Computed values

crystal & functional & remark & thermochemical threshold at 0 K [eV] \\
\hline
the gas-phase dissociative ionization e⁻ + MoBr(CO)2 → Mo(CO)2 + Br⁺ + 2 e⁻ & r2SCAN-D4//ωB97X-D3(BJ) & not checked against measurements; a ground state's spin is unsure & 15.56 \\
gas-phase dissociative electron attachment e⁻ + Nb(NtBu)H → Nb(NtBu)⁻ + H & ωB97M-V//ωB97X-D3(BJ) & not checked against measurements & 1.97 \\
gas-phase dissociative electron attachment e⁻ + ZrF4(SMe2) → ZrF4⁻ + Me2S & r2SCAN-D4//ωB97X-D3(BJ) & not checked against measurements & 0.16 \\
the gas-phase ion-pair formation e⁻ + WCl5(NHMe2) → WCl4(NHMe2)⁺ + Cl⁻ + e⁻ & r2SCAN-D4//ωB97X-D3(BJ) & not checked against measurements & 6.58 \\